According to SevenNet-l3i5 (machine-learned potential), the (10-10) surface of TiNbRu4Al2 (space group R-3m) (5.0 Å film) has a γ<sub>surf</sub> of 2.42 J/m2.
According to r2SCAN meta-GGA, the (110) surface of Fe3Co2Al (space group P4/mmm) (7.9 Å film) (remark: doubtful: it includes the strain energy of another functional's geometry) has a γ<sub>surf</sub> of 2.17 J/m2.
According to DFT (PBEsol), the (11-20) surface of HfZrSe4 (space group R-3m) (9.9 Å film) has a γ<sub>surf</sub> of 0.02 J/m2.
At the DFT (PBE) level, RuRhCo<sub>2</sub> (110) (space group P4/mmm) (7.4 Å thick layer) shows a γ<sub>surf</sub> of 2.53 J/m2.
At the PET-OMAD-S (machine-learned potential) level, the (110) surface of HfZrC2 (space group P4/mmm) (4.7 Å film) shows a γ<sub>surf</sub> of 1.84 J/m2.
According to DFT (PBEsol), fcc Pd (111) (13.4 Å thick layer) has a γ<sub>surf</sub> of 1.73 J/m2. Experimentally, Pd (fcc, Fm-3m) has a mean surface energy of 2.1 J/m².
According to SCAN, SrCeO<sub>3</sub> (11-20) (space group P3m1) (5.8 Å thick layer) (remark: doubtful: it includes the strain energy of another functional's geometry) has a γ<sub>surf</sub> of 1.03 J/m2.
According to DFT (PBEsol), the (110) surface of AlScGaN3 (space group I4mm) (4.3 Å film) has a γ<sub>surf</sub> of 1.08 J/m2.
At the r2SCAN meta-GGA level, Ga<sub>2</sub>PAs (100) (space group Pmn2<sub>1</sub>) (5.9 Å thick layer) (remark: doubtful: it includes the strain energy of another functional's geometry) shows a γ<sub>surf</sub> of 0.85 J/m2.
At the vdW-DF2 level, LaY (11-20) (space group P3m1) (3.7 Å thick layer) (remark: doubtful: it includes the strain energy of another functional's geometry) shows a γ<sub>surf</sub> of 0.99 J/m2.
At the DFT-LDA level, MnFe<sub>2</sub>Co (110) (space group P4mm) (3.9 Å thick layer) (remark: doubtful: it includes the strain energy of another functional's geometry) shows a γ<sub>surf</sub> of 3.09 J/m2.
According to DFT (PBEsol), thortveitite-type In<sub>2</sub>Ge<sub>2</sub>O<sub>7</sub> (110) (10.5 Å thick layer) has a γ<sub>surf</sub> of 0.93 J/m2.
According to PET-OMAD-S (machine-learned potential), Ga<sub>3</sub>PAsSb (11-20) (space group P3m1) (4.1 Å thick layer) has a γ<sub>surf</sub> of 0.50 J/m2.
At the DFT (PBE) level, TiAl<sub>2</sub> (010) (space group Cmmm) (18.2 Å thick layer) shows a γ<sub>surf</sub> of 1.56 J/m2.
At the DFT (PBE) level, GaAlO<sub>3</sub> (010) (space group Cc) (5.6 Å thick layer) (remark: doubtful: it includes the strain energy of another functional's geometry) shows a γ<sub>surf</sub> of 1.10 J/m2.
At the DFT (PBEsol) level, HfTaC<sub>2</sub> (110) (space group P4/mmm) (4.5 Å thick layer) shows a γ<sub>surf</sub> of 2.06 J/m2.